Computed values

Within HISS, Ba₆FO₅(010) surface (space group No. 12) (t_film = 5.8 Å) is found to have a computed band gap Eg of 0.00 eV.
SnGe3Se2Te2 (space group Cm) was studied in GW (G0W0 from PBEsol) (remark: doubtful: the k-points may have missed a band edge, or a crossing of bands), where its computed band gap Eg equals 0.38 eV.
The (11-20) surface of Hf4InC2Sb (space group P-6m2) (6.7 Å film) was studied in HSEsol, where its computed band gap Eg equals 0.00 eV.
F₃Na(112̄0) surface (space group No. 166) (t_film = 3.7 Å) was studied in r²SCAN, where its computed band gap Eg equals 2.87 eV.
Within r²SCAN, AuBa₂GeIr(110) surface (space group No. 129) (t_film = 6.5 Å) is found to have a computed band gap Eg of 0.00 eV.
Within HSE03, AlAsGaSb(010) surface (space group No. 8) (t_film = 13.3 Å) is found to have a computed band gap Eg of 0.00 eV.
Within r²SCAN, CMg₂Ni₄(001) surface (space group No. 141) (t_film = 16.8 Å) is found to have a computed band gap Eg of 0.00 eV.
Cu3Ti-type Cu₃Sn was studied in r²SCAN, where its computed band gap Eg equals 0.00 eV. In the lab, Cu3Sn (phase not stated) shows a band gap of 0 eV (a metal, no gap).
A (100) film of Ca₂Cu₂Ga (approximately 8 Å thick, with Mg on the outermost Ca sites) was studied in GGA-PBEsol, where its computed band gap Eg equals 0.00 eV.
Within HISS, InGaAl2B2Sb6 (space group C2) is found to have a computed band gap Eg of 0.63 eV.
Within GGA-PBEsol, a (10-10) film of Bi₂La₃Se (ca. 12 Å thick, in the ordered crystal's own setting, outermost Bi sites occupied by As) is found to have a computed band gap Eg of 0.00 eV.
Within rVV10, a sheet of TaFeTe2 (space group P3m1) (2 layers) is found to have a computed band gap Eg of 0.00 eV.
Within HSE, MoRu₄Ti₅(101) surface (space group No. 123) (t_film = 12.0 Å) is found to have a computed band gap Eg of 0.00 eV.
A (100) film of CNbTi₂ (thickness t ≈ 10 Å (ordered-cell indices)) was studied in HSE, where its computed band gap Eg equals 0.00 eV.
PPbPt₅ (space group No. 123) was studied in HSEsol, where its computed band gap Eg equals 0.00 eV.
monoclinic Bi₂Rh(010) surface (t_film = 3.4 Å) was studied in HSE, where its computed band gap Eg equals 0.00 eV. Measurements on bulk Bi2Rh (phase not stated) find a band gap of 0 eV (a metal, no gap).